Computed values

Crystal  Case  Functional  Remark  E_act (adsorbed reactants → TS) [eV]  Transition state energy E_TS referenced to the free reactants [eV]  Energy barrier for the reverse reaction [eV]  Overall barrier height (largest energy of any state relative to any preceding state) [eV]
amorphous SiO₂ slab carrying 4.1 F atoms per nm² of surface  etch step (*O)2SiF2 + FNO(g) → (*O)SiF3 + *ONO (FNO breaking the Si-O back bond), at the Si atom initially bonded to two F (1.56, 1.58 Å) and two O (1.60, 1.61 Å), 1.61 Å bond cleaved, 1.45 nm² surface cell  RPBE//r2SCAN+rVV10  r2SCAN+rVV10 missed its lab check on barriers; a lower path may exist; one patch of a glass that a learned potential made; one site of one small amorphous model; the surface is metastable, as it has a lower form  0.59  0.76  0.28  0.76